Formula & Case & Functional & Mean Ga-C bond length [Å] & Mean Ga-N bond length [Å] & Shortest intermolecular N-H contact [Å] & Shortest intermolecular H-H contact [Å] & Shortest intermolecular C-H contact [Å] \\
\hline
solid Ga2(C6H14N3)2(Et)4 & crystalline molecular solid, P-1 symmetry, primitive-cell Z = 1 & rev-vdW-DF2 & 2.022 & 2.146 & 2.66 & 2.22 & 2.83 \\